Computed values

Calculations on the etch step (*Si)2(*SiH)SiH + H2O(g) → (*Si)2(*SiH)Si(OH) + H2(g) (H2O replacing H) on Si(100)-(2×1), with one H on each dimer atom (1.18 nm² cell) with transition-state theory on ωB97M-V//r²SCAN+rVV10 (remark: r2SCAN+rVV10 missed its lab check on barriers) yield a log10 r (r in s⁻¹ per free site) from the gas phase at 1 Torr, 25 °C of -22.3, a log10 r (r in s⁻¹ per free site) from the gas phase at 1 Torr, 250 °C of -11.5, a log10 r (r in s⁻¹ per free site) from the gas phase at 1 Torr, 600 °C of -5.6, a log10 of the kinetic constant in s⁻¹ for the adsorbed molecule passing over the barrier at 25 °C of -16.8 and a log10 of the kinetic constant in s⁻¹ for the adsorbed molecule passing over the barrier at 250 °C of -4.7.